First-principles data

C substituting for N (CN) in ScGa7N8 (Cm) (lattice site 2a (0.69 0 0.0), growth environment most favourable for its incorporation) was studied in r2SCAN with HSE06 band edges (remark: further charges may be stable), where its formation energy with the Fermi level at midgap equals 1.82 eV.
A neutral S vacancy in In3S4 (Fd-3m) (S-rich) was studied in r²SCAN (remark: Another defect let the crystal relax to a form that is 10 meV per atom lower, so the crystal may be unstable, though in a metal so small a gain may come from the sampling of k-points), where its E_form equals 0.35 eV.
The (100) surface of BaPdSi (P2_13) (Pd termination above Ba) was studied in r²SCAN, where its direction-averaged surface stress (tensile positive) equals 0.3 N/m.
Within r2SCAN+rVV10 with HSE06 band edges, an Al monovacancy (VAl) in K3AlP2 (P-1) (Wyckoff 2i, x = 0.35, y = 0.22, z = 0.57, growth conditions giving the defect its lowest formation energy) (remark: further charges may be stable) is found to have a formation energy (charge +1, Fermi level at VBM) of 0.56 eV, a formation energy (charge 0, Fermi level at VBM) of 1.39 eV, a formation energy (charge -1, Fermi level at VBM) of 1.98 eV, a formation energy (charge -2, Fermi level at VBM) of 3.35 eV and a formation energy (charge -3, Fermi level at VBM) of 4.71 eV.